DFT results

HSE06@PBE run on Cd3F2Br2Cl2 [Fmmm], +2% uniaxial strain along [010] finished: calculated bandgap = 3.47 eV
PBEsol run on C13Si3 [P3m1] finished: volume per atom = 7.2 Å³ per atom